Calculated properties

2H-MoS2 in P63/mmc, N on S's site, net spin 1 μB at charge 0 and 0 μB at charge -1
functional: r²SCAN
remark: depends on the cell's size; this method missed its lab check
acceptor ionization energy (0/−1): 0.12 eV
trap depth Ec − Et (0/−1): 0.87 eV

beta-gallia in C2/m, Hf(Ga)-Zn(Ga) complex, ground-state configuration in each charge state
functional: DD-r2SCAN
remark: its two charges lie on unlike sites or axes; not checked against measurements
trap level Et − Ev (+1/0): 1.28 eV
pressure coefficient of the energy separation from the VBM up to the (+1/0) level: -1 meV/GPa
shift per unit pressure of the (+1/0) trap depth measured from the conduction band edge, EC − ET: 46 meV/GPa

HfZrO4 in Pc, Mg on Hf's site next to interstitial H, net spin 1 μB at charge 0 and 0 μB at charge -1, in a metastable form at charge -1
functional: DD-r2SCAN
remark: one charge is never the lowest (negative U)
acceptor ionization energy (0/−1): 1.40 eV
trap depth Ec − Et (0/−1): 4.93 eV

ordered In0.25Al0.75As in P-43m, point defect Ru(Al), alloy with an ordered atomic arrangement
functional: r2SCAN with HSE06 band edges
remark: less sure for a partly filled d or f shell
trap level Et − Ev (+1/0): 0.83 eV
donor ionization energy (+1/0): 1.32 eV
acceptor ionization energy (0/−1): 1.51 eV
trap depth Ec − Et (0/−1): 0.64 eV

monoclinic HfO2 in P21/c, C on O's site next to Sr on Hf's site, in its lowest form at each charge
functional: HSE
remark: the pair may not be bound; its two charges lie on unlike sites or axes; not checked against measurements
trap level Et − Ev (−2/−3): 3.97 eV
pressure coefficient of the energy separation from the VBM up to the (-2/-3) level: 18 meV/GPa
shift per unit pressure of the (-2/-3) trap depth measured from the conduction band edge, EC − ET: -18 meV/GPa

anatase titania, point defect Ca(Ti)
functional: r2SCAN with HSE06 band edges
remark: the host's gap is unsure; the carriers probably lie mostly on the host's atoms
trap level Et − Ev (0/−2): 1.07 eV
trap depth Ec − Et (0/−2): 2.56 eV

alpha-aluminium oxide, La(Al)-Y(Al) complex, ground-state configuration in each charge state
functional: HSE
remark: not checked against measurements
trap level Et − Ev (+1/0): 0.97 eV
pressure coefficient of the energy separation from the VBM up to the (+1/0) level: 3 meV/GPa
shift per unit pressure of the (+1/0) trap depth measured from the conduction band edge, EC − ET: 48 meV/GPa

rhombohedral bismuth(III) telluride, point defect Pb(Bi)
functional: DD-RSH-CAM + a hydrogenic model with r2SCAN's band mass
remark: spin-orbit coupling matters here, and is left out; this method missed its lab check
acceptor ionization energy (0/−1): 0.00 eV
trap depth Ec − Et (0/−1): 0.70 eV